{"formula": "rhombohedral Li₂MnV₃O₈", "sg": "R3m", "case": "on the lattice of Li2MnNb3O8", "xc": "r2SCAN", "largest atomic spin magnetic moment [μB]": 4.373}
{"formula": "fcc chromium dihydride", "xc": "PBE", "remark": "not the ground state; doubtful", "largest atomic spin magnetic moment [μB]": 0.922}
{"formula": "orthorhombic Zn₂VO₄", "sg": "Imma", "xc": "r2SCAN", "largest atomic spin magnetic moment [μB]": 0.980}
{"formula": "hexagonal YFeO₃ (yttrium orthoferrite)", "sg": "P6₃/mmc", "case": "+4.5% biaxial strain in the (0001) plane", "xc": "SCAN", "remark": "not the ground state", "largest atomic spin magnetic moment [μB]": 4.098}
{"formula": "FePdAgIn", "sg": "F-43m", "xc": "PBEsol", "largest atomic spin magnetic moment [μB]": 3.017}
{"formula": "trigonal GdYO₃", "sg": "P3m1", "xc": "HSE06", "largest atomic spin magnetic moment [μB]": 6.845}
{"formula": "orthorhombic CrGaS₂Cl₂", "sg": "Pmm2", "case": "on the lattice of CrGaS2Br2", "xc": "rev-vdW-DF2", "largest atomic spin magnetic moment [μB]": 2.861}
{"formula": "trigonal MoZrCrN₃", "sg": "P3m1", "xc": "HSE06", "remark": "not the ground state", "largest atomic spin magnetic moment [μB]": 2.438}
{"formula": "tetragonal VTaO₄", "sg": "I4̄m2", "case": "spins alternating (110) planes", "xc": "PBEsol", "largest atomic spin magnetic moment [μB]": 1.489, "energy relative to the ferromagnetically initialized configuration [meV per V atom]": 128.2}
{"formula": "tetragonal Fe₃O₄ (ferrosoferric oxide)", "sg": "I4₁md", "xc": "PBE", "largest atomic spin magnetic moment [μB]": 3.866, "measured": "Fe3O4 (Fd-3m): ordered moment 4 μB (powder, for Fe, 298 K, A (tetrahedral) site, room temperature uncertain)"}
{"formula": "CdCl2-type manganese dichloride", "case": "on the lattice of CdCl2", "xc": "r2SCAN", "largest atomic spin magnetic moment [μB]": 4.458}
{"formula": "rhombohedral NiPSe₃ (nickel phosphorus triselenide)", "sg": "R3", "case": "+0.75% biaxial strain in the (0001) plane", "xc": "rev-vdW-DF2", "largest atomic spin magnetic moment [μB]": 0.891, "strain energy per atom [meV per atom]": 1.002, "mean in-plane stress (negative in compression) [GPa]": 1.058}